[r2SCAN+rVV10] rhombohedral BaCaPH (space group R3m), (10-14)-oriented surface: surface energy = 0.4 J/m²
[r²SCAN] tetragonal ScSbO4 (space group I-4m2), (112)-oriented surface: surface energy = 1.4 J/m²
[r2SCAN+U] orthorhombic MgNiTiO(PO4)2 (space group Pnma), (100)-oriented surface (remark: may be polar): surface energy = 1.1 J/m²
[r²SCAN] NaCaTi2W2Co4GeAs5 (space group Pm), (001) surface, no spin (remark: may be polar): surface energy = 0.9 J/m²